First-principles data

r2SCAN with HSE06 band edges predicts that a barium monovacancy (V_Ba) in tetragonal double perovskite barium yttrium tantalate (remark: further charges may be stable) has a charge-state transition level (+2/-1) referenced to the VBM of 0.42 eV, a charge-state transition level (+2/-1) under the CBM of 4.64 eV, a charge-state transition level (-1/-2) referenced to the VBM of 0.91 eV and a charge-state transition level (-1/-2) under the CBM of 4.15 eV.

r2SCAN with HSE06 band edges gives vanadium incorporated on the magnesium sublattice in B2C2Mg [Cmce] (crystallographic site 8d, x/a = 0.15, y/b = 0, z/c = 0) a charge-state transition level (+2/+1) referenced to the VBM of 0.00 eV, a charge-state transition level (+2/+1) under the CBM of 1.89 eV, a charge-state transition level (+1/0) referenced to the VBM of 0.46 eV, a donor ionization energy (+1/0) of 1.43 eV, an acceptor ionization energy (0/-1) of 1.86 eV and a charge-state transition level (0/-1) under the CBM of 0.03 eV.

r2SCAN+rVV10 with HSE06 band edges predicts that silver incorporated on the mercury sublattice (Ag_Hg) in CsHgLiTe2 [I-4m2] (remark: further charges may be stable) has an acceptor ionization energy (0/-1) of 0.26 eV and a charge-state transition level (0/-1) under the CBM of 1.24 eV.

HSE06 gives potassium incorporated on the barium sublattice (K_Ba) in barium telluride [P63/mmc] (remark: further charges may be stable) an acceptor ionization energy (0/-1) of 0.04 eV and a charge-state transition level (0/-1) under the CBM of 1.97 eV.

HSE06 gives praseodymium incorporated on the mercury sublattice (Pr_Hg) in CdHgTe2 [P-4m2] (remark: 4f levels left out) a charge-state transition level (+1/0) referenced to the VBM of 0.72 eV and a donor ionization energy (+1/0) of 0.00 eV.

HSE06 predicts that nickel incorporated on the lithium sublattice (Ni_Li) in CdLi2S4Si [Pmn21] has a charge-state transition level (+1/0) referenced to the VBM of 1.86 eV and a donor ionization energy (+1/0) of 2.01 eV.

r2SCAN with HSE06 band edges predicts that a calcium antisite on the tin site (Ca_Sn) in ilmenite-type calcium stannate (remark: further charges may be stable) has a charge-state transition level (-1/-2) referenced to the VBM of 2.12 eV and a charge-state transition level (-1/-2) under the CBM of 2.68 eV.

HSE06 predicts that an oxygen monovacancy (V_O) in Bi2OS2 [P4/nmm] (remark: further charges may be stable) has a charge-state transition level (+2/+1) referenced to the VBM of 1.28 eV, a charge-state transition level (+2/+1) under the CBM of 0.00 eV, a charge-state transition level (+1/0) referenced to the VBM of 1.28 eV and a donor ionization energy (+1/0) of 0.00 eV.

r2SCAN+rVV10 with HSE06 band edges predicts that a fluorine self-interstitial (F_i) in BaF10Te2 [C2/c] has an acceptor ionization energy (0/-1) of 3.12 eV and a charge-state transition level (0/-1) under the CBM of 3.44 eV.

HSE06 predicts that As on W's site in 2H-WSe2 [P63/mmc] (remark: further charges may be stable) has an acceptor ionization energy (0/-1) of 0.56 eV and a charge-state transition level (0/-1) under the CBM of 0.96 eV.

r2SCAN with HSE06 band edges gives C on N's site in Mg2GaSbN4 [Pmn21] (site 4b at 0.25 0.18 0.61) an acceptor ionization energy (0/-1) of 1.81 eV and a charge-state transition level (0/-1) under the CBM of 0.83 eV.

r2SCAN with HSE06 band edges predicts that Mn on Ca's site in Ca2NF [Fd-3m] has an acceptor ionization energy (0/-1) of 1.83 eV, a charge-state transition level (0/-1) under the CBM of 1.17 eV, a charge-state transition level (-1/-2) referenced to the VBM of 2.45 eV, a charge-state transition level (-1/-2) under the CBM of 0.54 eV, a charge-state transition level (-2/-3) referenced to the VBM of 2.92 eV and a charge-state transition level (-2/-3) under the CBM of 0.07 eV.